Simulation summary

C [Fd-3m, #227], primary C recoil, bonded to 4 C, 184-atom cell at 0 K, kicked about 3° off [-1-1-1], 69° from pointing at a bonded neighbour, on a line that passes 0.2 Å from the C atom 4.6 Å ahead, one trajectory after a recoil of 32.6 eV by r2SCAN molecular dynamics -> distance of the primary knock-on atom (PKA) from its initial position at 25.31 fs 2.68 angstrom, distance of the primary knock-on atom (PKA) from its initial position at 36.91 fs 2.76 angstrom, distance of the primary knock-on atom (PKA) from its initial position at 53.29 fs 2.26 angstrom, distance of the primary knock-on atom (PKA) from its initial position at 80.24 fs 2.10 angstrom, distance of the primary knock-on atom (PKA) from its initial position at 120.02 fs 2.24 angstrom, distance of the primary knock-on atom (PKA) from its initial position at 181.35 fs 2.27 angstrom